{"compound": "reaction W(CH3)* → W* + CH3* on Si-terminated tetragonal WSi2(112) precovered with 14.5 Si per nm²", "system": "periodic surface cell of 1.24 square nanometres", "method": "rev-vdW-DF2", "remark": "the search may have missed a lower arrangement of the layer", "W-C distance in the transition state (breaking bond) [Å]": 2.38, "magnitude of the transition state's imaginary frequency (rigid slab) [cm-1]": 93, "net Bader charge on the adsorbate in the transition state [e]": -0.13, "zero-point correction to the forward barrier [eV]": 0.00}